Calculated properties

tetragonal BTO (space group P4mm, No. 99), Au_Ti center by HSE06 (remark: the perfect host is probably unstable at 0 K) → distance from the Au atom to its nearest neighbour, O (charge +1) 1.96 Å, displacement of the Au atom from the lattice site (charge +1) 0.20 Å, distance from the Au atom to its nearest neighbour, O (charge -1) 2.01 Å, displacement of the Au atom from the lattice site (charge -1) 0.13 Å, distance from the Au atom to its nearest neighbour, O (charge -2) 2.13 Å, displacement of the Au atom from the lattice site (charge -2) 0.11 Å
β-gallium(III) oxide (space group C2/m, No. 12), Ti_Ga–O_i, charge 0, spin 1/2, on the Ga site with 6 O at a mean 2.00 Å, about C1 symmetry, nucleus: Ga with 6 O at 1.88 to 2.14 Å, 3.35 Å from the atom with the most spin by HSE06 (remark: this charge is never the stable one; the isotropic part lacks core polarization) → isotropic ⁶⁹Ga hyperfine coupling a -30.4 MHz, axial ⁶⁹Ga hyperfine coupling b (A∥ = a + 2b) 1.31 MHz
α-cristobalite SiO2(101) surface with 4.9 single silanol groups per nm², O atom (in C10H10LaO3; bonded to 2 O) of the adsorbed product of the step O-La(C5H5)2* + O3 → O-La(C5H5)(C5H5O3)* (earlier: LaCp3 binds at O-H and loses Cp as CpH), surface coverage 0.61 nm⁻² by PBEsol ΔSCF on r²SCAN+rVV10 geometries (remark: not checked against measurements; the product may have lower forms; less sure, as electrons probably drifted into a level that the hole pulls down) → core-level O 1s binding-energy shift (relative to O bonded to 2 O in gaseous O3) -7.89 eV
B at a subsurface interstitial site of Si-terminated tetragonal WSi2(112), 1.2 B nm⁻², minimum-energy subsurface site no deeper than 2.15 Å by r²SCAN+rVV10 on rescaled rev-vdW-DF2 geometries (remark: the same calculation in rev-vdW-DF2 missed its lab check on pure metals; reference state: metastable, as a structure with a displaced host atom lies lower) → energy relative to B on the surface -0.63 eV
additional Cl atom in a-Ru37Ta37N26, not ZPE-corrected, mean across cells by PBEsol on rescaled r²SCAN geometries (remark: not checked against measurements; a most stable site has a host atom moved to another place, and a lower one may have been missed; a site's energy may be too low, if the glass itself settled; a learned potential made the glass) → solution energy at the most stable site (per atom, from Cl2 gas) -0.40 eV
wurtzite GaN (space group P63mc), Ru on Ga's site, charge +2, spin 1/2, about Cs symmetry, nucleus: Ru with 4 N at 1.88 to 1.93 Å, part of the defect and with the most spin by DD-PBE0 on HSE06 geometries (remark: transition-metal guests' couplings missed their lab check; the orbital term is left out, and may be large) → isotropic ¹⁰¹Ru hyperfine coupling a 51.3 MHz, axial ¹⁰¹Ru hyperfine coupling b (A∥ = a + 2b) -28.9 MHz
protolysis reaction HfF4(g) + CH3CH(CH3)OH(g) → Hf(CH3CH(CH3)O)F3(g) + HF(g) by ωB97X-D3(BJ) → Hf-O distance (new bond in the first product) 1.90 Å, Hf-O Mayer bond order (new bond in the first product) 1.07, Hirshfeld charge on the Hf in the first product 0.98 e, H-F distance (new bond in the second product) 0.93 Å, H-F Mayer bond order (new bond in the second product) 0.97
amorphous In-Ga oxide (In:Ga = 1:5), Ga atom (bonded to 5 O; 2.84 Å from the defect) at interstitial H (charge -1; as H on metal; nearest metals Ga at 1.6 Å, Ga at 2.3 Å, Ga at 2.4 Å, Ga at 2.8 Å and Ga at 3.0 Å) by r²SCAN (remark: not checked against measurements; a learned potential made the glass; usually not the lowest form at this charge; without the cell's charged background, about 0.2 eV higher per unit of positive charge; with the core hole its sign may differ) → initial-state Ga 1s binding-energy shift (relative to its element's mean in the defect-free film) -0.45 eV, initial-state Ga 1s binding-energy shift (relative to the same atom without the defect) 0.01 eV
HfZrO4 (space group Pc), vacancy of Hf, net spin 1 μB at charge -3 and 0 μB at charge -4 by DD-r²SCAN (remark: one charge is never the lowest (negative U); such values missed their lab check) → emission width at 0 K (electron capture at charge -3) 0.61 eV
a shorted capacitor of polar (Pca21) Hf0.5Zr0.5O2 (001) between Ti-ended TiN(111) electrodes, 8 cation planes thick, ordered alloy, rock-salt TiN strained to fit the film, abrupt single-domain model, polarization counted from cubic fluorite, polarized from bottom to top, with one added O atom between cation planes 3 and 4 from the bottom, one per 79 Å², neutral cell, planes counted from the interface that the polarization points away from by r²SCAN+rVV10 (remark: not checked against measurements; the film became distorted at an interface) → defect-induced band shift relative to the Fermi level in cation plane 7 0.22 eV, defect-induced band shift relative to the Fermi level in cation plane 8 0.06 eV
bare Cu(100), ordered monolayer of the thiol C11H22S (R-SH → RS* + ½ H2, R = undec-10-enyl), 3.94 molecules per nm², 1 per cell by r²SCAN+rVV10 on rev-vdW-DF2 geometries (remark: not checked against measurements; without the metal adatoms that real thiolates bind) → reaction energy per molecule (from the uncoated surface and the gas, negative if favourable) -2.56 eV
amorphous In-Ga-Zn oxide (In:Ga:Zn = 3:1:1), O atom (neighbours In at 2.08 Å (which has 4 O), In at 2.26 Å (4 O), In at 2.26 Å (6 O); 2.29 Å from the defect) at an O vacancy (charge 0; the missing O was bonded to 4 In; nearest metals In at 1.8 Å, In at 1.9 Å, In at 2.3 Å, In at 2.8 Å and Zn at 3.8 Å), 1 eV broadening, energy scale calibrated to ZnO's measured peak by r²SCAN with half a core hole (remark: such values missed their lab check; a learned potential made the glass; the structure isn't a minimum in HSE06; includes a lasting rearrangement of the glass) → onset of the O K-edge absorption (where the cross-section reaches 0.25 Mb) 529.60 eV, centroid of the O K-edge absorption (over 528 to 548 eV) 537.81 eV, peak energy of the O K-edge absorption (1st of 3 peaks) 530.5 eV, peak energy of the O K-edge absorption (2nd of 3 peaks) 532.6 eV, peak energy of the O K-edge absorption (3rd of 3 peaks) 539.0 eV